Task: estimate the PBEsol result for a Ga1 In1 N1 Sb1(11-20) slab (P3m1) (t_film = 5.8 Å).
Answer: surface energy 0.41 J/m2